Calculated properties

acid-promoted Si-O bond cleavage of Si(C6H5)(OH)2-OSiH3 by H3O⁺ in aqueous solution, a cluster model for low-k dielectrics and silane monolayers, 1 M etchant, 3 more waters treated explicitly, associative channel / ωB97M-V/SMD//B3LYP-D4 (remark: this method missed its lab check; probably too high, as the hydronium must stay beside the bond) / ΔGRC relative to isolated reactants (T = 25 °C) 29.9 kJ/mol / G(TS1) − G(separated reactants) for Si–O bond formation with H transfer at 25 °C 79.7 kJ/mol / Gibbs free energy of the intermediate (adduct) relative to the separated reactants at 25 °C 76.1 kJ/mol / G(TS2) − G(separated reactants) for Si–O bond breaking with H transfer at 25 °C 76.4 kJ/mol / ΔG(separated reactants → product complex) at 25 °C 49.9 kJ/mol
wet-etch step in which H2SO4 in water breaks the Ti-O bond of the TiO2 cluster model Ti(OH)3-OTi(OH)3, 3 additional explicit water molecules, 1 M preassociated etchant, incoming ligand binds to the metal first / PBE0-D3(BJ)/SMD//B3LYP-D4 (remark: this method missed its lab check; includes the metal's uptake of water; the metal may hold too few waters; forms with a further bridge, which can be much lower, were left out) / ΔGRC relative to isolated reactants (T = 25 °C) -29.0 kJ/mol / free-energy difference at 25 °C (first intermediate, with the bond intact and a non-water entering group attached to the metal, minus separated reactants) -41.2 kJ/mol / Gibbs free energy change from the isolated reactants to the second transition state (hydrogen transfer) at 25 °C -24.2 kJ/mol / ΔG of the second intermediate vs. separated reactants (bond intact, new ligand other than H2O on the metal, 25 °C) -27.8 kJ/mol / Gibbs energy ΔG of the Ti–O bond-breaking transition state TS3 at 25 °C referenced to infinitely separated reactants -0.1 kJ/mol
Si-Ge bond breaking by H2O, with assistance from NH3, in the water-solvated SiH2(OH)-GeH3 cluster model of SiGe, 1 M etchant, 3 more waters treated explicitly, associative channel / PBE0-D3(BJ)/SMD//B3LYP-D4 (remark: this method missed its lab check; ωB97M-V's barriers for Ge and SiGe are far above those from measured etch rates) / free energy of activation ΔG_act (25 °C, max. rise from reactants or any prior minimum) 44.1 kJ/mol / per-bond log10 TST rate (rate in s⁻¹) for 1 M etchant at T = 25 °C 5.1
ZnF2 (110), ligand transfer F* + Si(CH3)3(NMe2) → NMe2* + SiF(CH3)3, which hands NMe2 to a top Zn atom (originally bonded to 5 F), 1.65 nm² slab cell / ωB97M-V//r²SCAN+rVV10 (remark: not checked against measurements) / overall reaction energy for the lowest-energy surface structure found, separated reactants to separated products -0.11 eV
AlN:Li,Si (4.17 and 8.33 cat%, respectively), layered hexagonal structure with the layers fixed flat, 0 GPa, Al42Si4Li2N48 quasirandom supercell, single configuration / DFT-r2SCAN (remark: the same calculation in HSE06 missed its lab check) / calculated Eg (counting any defect levels) 3.88 eV
clean W(110), surface W atom (bonded to 10 W, and to 2 C of the adsorbate; level with the adsorbate-free surface's top heavy atom) beside the adsorbed product of the step W(CO)5* → W(CO)4* + CO* (earlier: W(CO)6 dissociates at its bond to CO), adsorbed at an areal density of 0.88/nm² / RPBE ΔSCF on r²SCAN+rVV10 geometries (remark: its lab check passed, but had no case like this; the product may have lower forms) / W 4f7/2 binding energy (referenced to the Fermi level, calibrated to one measured line) 31.08 eV / XPS chemical shift of W 4f7/2 from the substrate component -0.32 eV
P63mc 4H-SiC with 6.25% Mn occupancy of the Si sublattice (3.0×10²¹ cm⁻³), ordered array of neutral impurities on quasi-cubic (k) sites, 4 nearest-neighbor C, pure host's r2SCAN lattice, local symmetry 3m, spin-orbit coupling neglected / HSE06 on r²SCAN geometries (remark: not checked against measurements; another form is close in energy, and other methods may prefer it; the conduction band edge is ill-defined) / shift on doping of the fourth-lowest level into which the conduction band edge splits (majority spin) 0.851 eV / spectral weight of the fourth-lowest level into which the conduction band edge splits (majority spin) 10 %
cerium-doped ZrO2 in the polar Pca2_1 phase, Ce on 12.5% of cation sites, epitaxial constraint: polar phase (001), biaxial strain 0%, orientation of lowest energy for this phase, 1 SQS, Zr28Ce4O64 / DFT-r2SCAN (remark: not checked against measurements) / short lattice constant of the pseudocubic cell 5.123 Å / bpc (apc ≤ bpc ≤ cpc) 5.155 Å / longest pseudocubic axis 5.323 Å
complex formed between TaI5 and GeH3 prior to the gas-phase abstraction yielding TaI4 and GeH3I, multiplicity: doublet / r²SCAN-D4//ωB97X-D3(BJ) (remark: not checked against measurements; strong spin-orbit coupling is left out) / enthalpy relative to the separated reactants at 298 K -20.1 kJ/mol
HfSiO4 [#141], Sb-on-Hf substitution, N↑ − N↓ equivalent to 0 μB at q = -3 and 1 μB at q = -4 / HISS (remark: one charge is never the lowest (negative U); such values missed their lab check) / vertical photoionization energy for electron emission from charge state -4 2.38 eV / classical (Franck-Condon) emission energy for radiative hole capture at charge -4 5.82 eV
amorphous In-Zn oxide (In:Zn = 1:3), O atom (bonded to 1 In and 3 Zn; 3.14 Å from the defect) at interstitial H (charge -1; as a hydroxyl; nearest metals Zn at 2.5 Å, Zn at 2.6 Å, Zn at 2.7 Å, Zn at 2.7 Å and Zn at 2.8 Å) / DFT-r2SCAN (remark: not checked against measurements; a learned potential made the glass; it may ionize in a larger cell; metals trap two of the electrons, and in HSE06 such forms are almost never as stable as charge +1; includes a lasting rearrangement of the glass; without the cell's charged background, about 0.2 eV higher per unit of positive charge; with the core hole its sign may differ) / initial-state O 1s core-level binding energy shift relative to the O average in the defect-free film -0.42 eV / O 1s BE shift (initial state only, same atom, defective minus pristine) -0.03 eV
heavily manganese-doped 3C-SiC (F-43m, doping concentration 1.5×10²¹ cm⁻³, 3.12% Si-site substitution), without spin-orbit coupling, periodic arrangement of neutral dopant atoms, undoped bulk r2SCAN cell dimensions / LAK on r²SCAN geometries (remark: not checked against measurements) / magnetic moment per impurity atom 3 Bohr magnetons / local magnetic moment of Mn 3.04 Bohr magnetons / moment carried by the atoms neighbouring manganese -0.29 Bohr magnetons